Calculated properties

GeSi3 (P3m1), -1.2% biaxial strain in the (0001) plane by PBE0@PBE => calculated smallest direct gap 1.981 eV
MgAu2SiS4 (Pmn21, no. 31) by DFT (PBE) (remark: doubtful) => hole mass (harmonic mean over directions) 0.712 m_e
copper indium oxide (R3m, no. 160) by DFT (PBEsol) => formation energy -0.90 eV per atom
GeSiO3 (Pm-3m) by PBE0@PBE => calculated band gap 4.31 eV